formula & symmetry & system & theory & remark & binding energy (positive if they attract) [eV] \\
\hline
Cu & Fm-3m & Si-Si pair (Si on Cu's site), 108-site supercell, 5.08 Å apart, on lattice sites 5.05 Å apart, sharing 1 host neighbour & r2SCAN & this method missed its lab check on indium's pairs in Cu and Ag; may not be converged with the k-mesh & 0.007 \\